DFT results

Crystal, Case, Theory, Remark, Result
amorphous HfO2 with 6.7 OH/nm², "reaction Hf(NO3)4 → Hf(NO3)3* + NO3* at a full inhibitor layer of acetic acid (bound by AcOH + OH* → C2H3O2* + H2O; 6.7 per nm²), less one molecule per cell,, 1.19 nm² supercell, gas pressure 10 Pa", transition-state theory on optB88-vdW//r²SCAN+rVV10, "not checked against measurements; an unconfirmed saddle; one patch of a glass that a learned potential made; the product can fall back, so it assumes a further step that takes 1 s; with estimated vibrations", "log10 of the net rate per site in s⁻¹, ignoring competing reactions (150 °C) -12.8; log10 of the net rate per site in s⁻¹, ignoring competing reactions (250 °C) -11.9; log10 of the net rate per site in s⁻¹, ignoring competing reactions (350 °C) -12.5"
a-SiO2 in the dried state (surface concentration of free OH: 1.4/nm²) with Si sites that are strained and exposed, "reaction RuCp2 → Ru(C5H5)* + C5H5* (opening one of the surface's Si-O bonds; RuCp2 = bis(cyclopentadienyl)ruthenium), 1.45 nm² supercell, gas pressure 10 Pa", transition-state theory on ωB97M-V//r²SCAN+rVV10, "r2SCAN+rVV10 missed its lab check on sticking probabilities; an unconfirmed saddle; one patch of a glass that a learned potential made; the product can fall back, so it assumes a further step that takes 1 s; the slab has a lower form; with estimated vibrations", "log10 of the net rate per site in s⁻¹, ignoring competing reactions (150 °C) -14.1; log10 of the net rate per site in s⁻¹, ignoring competing reactions (250 °C) -13.7; log10 of the net rate per site in s⁻¹, ignoring competing reactions (350 °C) -13.4; log10 of the net rate per site in s⁻¹, ignoring competing reactions (450 °C) -13.1"
"Ru (0001), bare", "reaction HfCp(NMe2)3 → Hf(C5H5)(NMe2)2* + NMe2* (HfCp(NMe2)3 = (cyclopentadienyl)tris(dimethylamido)hafnium) at a full inhibitor layer of butyltrihydroxysilane (bound by Si(nBu)(OH)3 → SiC4H11O3* + ½ H2; 5.1 per nm²), 1.57 nm² supercell, gas pressure 10 Pa", transition-state theory on rev-vdW-DF2//r²SCAN+rVV10, "not checked against measurements; a surface atom is drawn up, over an unknown barrier; from a constrained structure, not a true saddle; the final products' energy is unknown; with estimated vibrations", "log10 of the net rate per site in s⁻¹, ignoring competing reactions (150 °C) -69.1; log10 of the net rate per site in s⁻¹, ignoring competing reactions (250 °C) -57.3; log10 of the net rate per site in s⁻¹, ignoring competing reactions (350 °C) -49.2"
"W (110), bare", "reaction [C5H14NSi]* + Si(OH)(OtBu)3 → OH* + [C5H14NSi]Si(OtBu)3* (Si(OH)(OtBu)3 = tris(tert-butoxy)(hydroxy)silane) at a full inhibitor layer of (dimethylamino)trimethylsilane (bound by SiMe3(NMe2) → SiC5H14N* + ½ H2; 2.0 per nm²), less one molecule per cell,, 1.48 nm² supercell, gas pressure 10 Pa", transition-state theory on rev-vdW-DF2//r²SCAN+rVV10, "not checked against measurements; from a constrained structure, not a true saddle; the final products' energy is unknown; with estimated vibrations", "log10 of the net rate per site in s⁻¹, ignoring competing reactions (150 °C) -32.7; log10 of the net rate per site in s⁻¹, ignoring competing reactions (250 °C) -27.3; log10 of the net rate per site in s⁻¹, ignoring competing reactions (350 °C) -23.6"
pristine TiN(100), "reaction [C7H8N]* + Ru(tmm)(CO)3 → [C7H8N]Ru(tmm)(CO)2* + CO (Ru(tmm)(CO)3 = tricarbonyl(trimethylenemethane)ruthenium) at a full inhibitor layer of p-toluidine (bound by toluidine → C7H8N* + ½ H2; 5.6 per nm²), less one molecule per cell,, 1.78 nm² supercell, gas pressure 10 Pa", transition-state theory on r²SCAN+rVV10, "not checked against measurements; from a constrained structure, not a true saddle; its electronic state is in doubt; the final products' energy is unknown; with estimated vibrations", "log10 of the net rate per site in s⁻¹, ignoring competing reactions (150 °C) -106.6; log10 of the net rate per site in s⁻¹, ignoring competing reactions (250 °C) -86.7; log10 of the net rate per site in s⁻¹, ignoring competing reactions (350 °C) -73.1"
bare Cu(111), "reaction Ru(EtCp)2 → C14H17Ru* + H* (by C-H scission; Ru(EtCp)2 = bis(ethylcyclopentadienyl)ruthenium) at a full inhibitor layer of 1,2-ethanedithiol (bound by ethanedithiol → C2H5S2* + ½ H2; 6.1 per nm²), less one molecule per cell,, 1.48 nm² cell, gas at 10 Pa", transition-state theory on r²SCAN+rVV10, "not checked against measurements; assumes that the H is carried off; the inhibitors move aside, over an unknown barrier; the reference layer relaxed to a lower form; with estimated vibrations", "log10 of the net rate per site in s⁻¹, ignoring competing reactions (150 °C) -10.3; log10 of the net rate per site in s⁻¹, ignoring competing reactions (250 °C) -8.5; log10 of the net rate per site in s⁻¹, ignoring competing reactions (350 °C) -7.2"
bare Mo(110), "reaction [C4H9S]* + MoCp2H2 → H* + [C4H9S]MoH(C5H5)2 (MoCp2H2 = bis(cyclopentadienyl)dihydridomolybdenum) at a full inhibitor layer of butanethiol (bound by BuSH → C4H9S* + ½ H2; 5.9 per nm²), 1.54 nm² cell, gas at 10 Pa", transition-state theory on r²SCAN+rVV10, "not checked against measurements; a higher saddle may lie on the way; from a constrained structure, not a true saddle; the top may be a constrained point on the way into the layer; with estimated vibrations", "log10 of the net rate per site in s⁻¹, ignoring competing reactions (150 °C) -54.3; log10 of the net rate per site in s⁻¹, ignoring competing reactions (250 °C) -44.2; log10 of the net rate per site in s⁻¹, ignoring competing reactions (350 °C) -37.2"
amorphous Al2O3 with 7.2 OH/nm², "reaction O-H* + MoF6 → O-MoF5* + HF at a full inhibitor layer of ethanol (bound by EtOH + OH* → C2H5O* + H2O; 5.4 per nm²), less one molecule per cell,, 1.11 nm² supercell, gas pressure 10 Pa", transition-state theory on rev-vdW-DF2//r²SCAN+rVV10, not checked against measurements; one patch of a glass that a learned potential made; the slab has a lower form; with estimated vibrations, "log10 of the net rate per site in s⁻¹, ignoring competing reactions (250 °C) -7.5; log10 of the net rate per site in s⁻¹, ignoring competing reactions (400 °C) -6.0; log10 of the net rate per site in s⁻¹, ignoring competing reactions (550 °C) -5.0"